DFT results

Cd_In in ordered In0.5Al0.5Sb in R3m, No. 160 (1 in 7) was studied in DFT-r2SCAN (remark: doubtful: it includes the strain energy of another functional's geometry), where its ΔE_sub equals 0.62 eV.